1. InSiS3 (P-31m, trigonal), Sb-for-Si substitution, 1 in every 6 substituted: rev-vdW-DF2 substitutional energy 2.18 eV
2. Ir5Rh (Amm2, orthorhombic), Ag-for-Rh substitution, 1 in every 6 substituted: r²SCAN substitutional energy 1.39 eV
3. Cu2ZnSiSTe3 (Cm, monoclinic), Se-for-Te substitution (site 1 of 2), 1 in every 12 substituted: PET-OMat-S (machine-learned potential) substitutional energy -0.28 eV
4. MgCd2ZnO4 (Cm), Al substituting for Mg (site 1 of 2), 1 in 4: PET-OMat-S (machine-learned potential) substitutional energy -1.00 eV
5. SrAuAg (Pnma), La substituting for Sr, 1 in 8: GGA-PBEsol substitutional energy -0.05 eV
6. Hf4MoGe3 (C2/c, monoclinic), Si-for-Ge substitution (next to 2 Ge and 8 Hf), 1 in every 12 substituted: r2SCAN+SOC (remark: doubtful: it includes the strain energy of another functional's geometry) substitutional energy -0.38 eV
7. double perovskite strontium aluminum tantalate, Lu-for-Sr substitution, 1 in every 8 substituted: r²SCAN substitutional energy 2.09 eV
8. BaPd6Sb4 (P-6m2, hexagonal), Ge-for-Sb substitution (9-fold site), 1 in every 12 substituted: r²SCAN substitutional energy 0.17 eV
9. pentaniobium trisilicide (Fmmm, orthorhombic), vanadium-for-Nb substitution (4-fold site), 1 in every 20 substituted: r²SCAN substitutional energy 0.04 eV
10. Ba2OFAt (C2/m, monoclinic), Na-for-Ba substitution (5-fold site), 1 in every 12 substituted: GGA-PBEsol substitutional energy 4.13 eV
11. Ba4N2FBr (R-3m, rhombohedral), S-for-N substitution, 1 in every 8 substituted: r2SCAN+D3(BJ) substitutional energy -2.38 eV
12. Sc5Ga2Sn (Fmmm, orthorhombic), Zn-for-Sn substitution, 1 in every 4 substituted: r²SCAN substitutional energy 1.57 eV
13. SrSc2FeO6 (R-3, rhombohedral), Ru-for-Fe substitution, 1 in every 4 substituted: GGA-PBEsol (remark: doubtful: two programs disagree under PBEsol) substitutional energy 1.66 eV
14. 4H-SnS2 (P63mc), Pt substituting for Sn, 1 in 8: vdW-DF substitutional energy -0.14 eV
15. URh2Ge2 (Cmme), Sn substituting for Ge (5-fold site), 1 in 12: r²SCAN (remark: not the ground state; doubtful: it includes the strain energy of another functional's geometry) substitutional energy 0.17 eV
16. Li3HTeO4 (P2_1/m, monoclinic), Cu-for-Li substitution (site 1 of 2), 1 in every 12 substituted: rVV10 substitutional energy 3.33 eV
17. ordered Cd0.5Hg0.5Te (P3m1, trigonal), In-for-Cd substitution (site 3 of 3), 1 in every 9 substituted: HSE (remark: doubtful: it includes the strain energy of another functional's geometry) substitutional energy 1.03 eV
18. ScInN2 (R3m), S substituting for N (site 2 of 8), 1 in 24: r2SCAN+D3(BJ)-ATM (remark: doubtful: the cell isn't fully relaxed) substitutional energy 0.78 eV
19. Ti2Ag (I4/mmm, tetragonal), Na-for-Ti substitution, 1 in every 18 substituted: HSE substitutional energy 2.47 eV
20. HfZrCN (I-4m2, tetragonal), B-for-C substitution, 1 in every 8 substituted: mBEEF (remark: doubtful: it includes the strain energy of another functional's geometry) substitutional energy 0.88 eV
21. Pd7BiAs2 (Fmmm, orthorhombic), Ag-for-Pd substitution (4-fold site), 1 in every 21 substituted: BEEF-vdW (remark: doubtful: it includes the strain energy of another functional's geometry) substitutional energy 0.89 eV
22. VGa3 (I4/mmm, tetragonal), Al-for-Ga substitution (site 2 of 2), 1 in every 27 substituted: r²SCAN substitutional energy -0.30 eV
23. D019 Ti3Sn (P6_3/mmc, hexagonal), Cd-for-Sn substitution, 1 in every 6 substituted: r2SCAN+SOC substitutional energy 1.30 eV
24. ordered Ga0.25Al0.75Sb (Cc, monoclinic), Cd-for-Al substitution (site 1 of 3), 1 in every 12 substituted: r2SCAN+SOC (remark: doubtful: it includes the strain energy of another functional's geometry) substitutional energy 0.79 eV